Calculated properties

Compound  System  Theory  H-O Mayer bond order (longer reacting bond in the second reactant)
the gas-phase reaction WF6 + HOSiH2OSiH2OH → W(OSiH2OSiH2OH)F5 + HF  second reactant: a molecular model of a pair of neighbouring silanols; surface modeled: silica  ωB97X-D3(BJ)  0.93